Crystal, Case, Functional, Remark, Result
a-InGaZnO (In:Ga:Zn = 10:1:1), "In atom (bonded to 6 O; 3.92 Å from the defect) at interstitial H (charge -1; as H on metal; nearest metals In at 1.8 Å, In at 2.1 Å, Ga at 2.9 Å, In at 3.6 Å and In at 3.7 Å)", DFT (r2SCAN), "such values missed their lab check, which had only other elements; a learned potential made the glass; usually not the lowest form at this charge", quadrupole coupling C_Q of ¹¹⁵In 175 MHz; field-gradient asymmetry η 0.56
a-InGaZnO (In:Ga:Zn = 2:3:1), "In atom (bonded to 6 O; 3.79 Å from the defect) at an O vacancy holding one H (charge +1; as H on metal; the missing O was bonded to 1 In and 2 Ga; nearest metals Ga at 1.8 Å, In at 2.2 Å, Ga at 2.9 Å, Ga at 3.4 Å and Ga at 3.6 Å)", DFT (r2SCAN), "such values missed their lab check, which had only other elements; a learned potential made the glass; includes a lasting rearrangement of the glass", quadrupole coupling C_Q of ¹¹⁵In -222 MHz; field-gradient asymmetry η 0.33
amorphous In-Zn oxide (In:Zn = 1:1), "In atom (bonded to 6 O; 3.78 Å from the defect) at interstitial H (charge -1; as H on metal; nearest metals In at 2.0 Å, In at 2.0 Å, Zn at 2.8 Å, In at 2.9 Å and In at 3.8 Å)", LAK on r2SCAN geometries, "such values missed their lab check, which had only other elements; a learned potential made the glass; usually not the lowest form at this charge; the sign means little, as η is near 1", quadrupole coupling C_Q of ¹¹⁵In 248 MHz
amorphous indium zinc oxide with an atomic In:Zn ratio of 1:2, "In atom (bonded to 4 O; to 5 O without the defect; 2.61 Å from the defect) at an O vacancy holding one H (charge +1; as H on metal; the missing O was bonded to 3 In and 1 Zn; nearest metals Zn at 2.1 Å, In at 2.1 Å, In at 2.6 Å, In at 3.1 Å and In at 3.2 Å)", DFT (r2SCAN), "such values missed their lab check, which had only other elements; a learned potential made the glass", quadrupole coupling C_Q of ¹¹⁵In 305 MHz; field-gradient asymmetry η 0.61
amorphous In-Ga-Zn oxide (In:Ga:Zn = 2:1:1), "In atom (bonded to 5 O at 2.04 to 2.19 Å), defect-free, quenched sample 5", LAK on r2SCAN geometries, "such values missed their lab check, which had only other elements; a learned potential made the glass", quadrupole coupling C_Q of ¹¹⁵In 255 MHz
In₂O₃ in the amorphous phase, "In atom (bonded to 5 O at 2.05 to 2.44 Å), quenched structure 4, no defects", DFT (r2SCAN), "such values missed their lab check, which had only other elements; a learned potential made the glass", quadrupole coupling C_Q of ¹¹⁵In 151 MHz; field-gradient asymmetry η 0.14
amorphous In-Zn oxide (In:Zn = 5:1), "In atom (bonded to 5 O at 2.03 to 2.29 Å), defect-free, quenched sample 2", LAK on r2SCAN geometries, "such values missed their lab check, which had only other elements; a learned potential made the glass", quadrupole coupling C_Q of ¹¹⁵In 287 MHz
a-InGaZnO (In:Ga:Zn = 1:2:1), "In atom (bonded to 5 O; 3.73 Å from the defect) at an O vacancy (charge 0; the missing O was bonded to 1 Ga and 3 Zn; nearest metals Zn at 1.5 Å, Zn at 1.6 Å, Zn at 1.6 Å, Ga at 2.7 Å and In at 3.5 Å)", DFT (r2SCAN), "such values missed their lab check, which had only other elements; a learned potential made the glass", quadrupole coupling C_Q of ¹¹⁵In -119 MHz; field-gradient asymmetry η 0.43
amorphous In-Ga oxide (In:Ga = 1:1), "In atom (bonded to 5 O at 2.07 to 2.32 Å), defect-free, quenched sample 1", HSE06 on r2SCAN geometries, "such values missed their lab check, which had only other elements; a learned potential made the glass", quadrupole coupling C_Q of ¹¹⁵In 377 MHz
amorphous InGaZnO₄ quenched at 270 K/ps, "In atom (bonded to 5 O; 3.36 Å from the defect) at an O vacancy (charge +2; the missing O was bonded to 3 In and 1 Ga; nearest metals In at 2.2 Å, In at 2.3 Å, Ga at 2.3 Å, In at 2.7 Å and In at 3.4 Å)", LAK on r2SCAN geometries, "such values missed their lab check, which had only other elements; a learned potential made the glass; the structure isn't a minimum in HSE06; the sign means little, as η is near 1", quadrupole coupling C_Q of ¹¹⁵In -246 MHz
a-InGaZnO (In:Ga:Zn = 4:2:3), "In atom (bonded to 6 O; 3.47 Å from the defect) at interstitial H (charge -1; as a hydroxyl; nearest metals In at 2.6 Å, In at 2.8 Å, Zn at 2.8 Å, In at 2.9 Å and Zn at 3.0 Å)", DFT (r2SCAN), "such values missed their lab check, which had only other elements; a learned potential made the glass; it may ionize in a larger cell; metals trap two of the electrons, and in HSE06 such forms are almost never as stable as charge +1", quadrupole coupling C_Q of ¹¹⁵In -197 MHz; field-gradient asymmetry η 0.53
a-InGaZnO (In:Ga:Zn = 3:2:1), "In atom (bonded to 5 O at 2.03 to 2.36 Å), quenched structure 2, no defects", r2SCAN with semicore states, "such values missed their lab check, which had only other elements; a learned potential made the glass", quadrupole coupling C_Q of ¹¹⁵In -176 MHz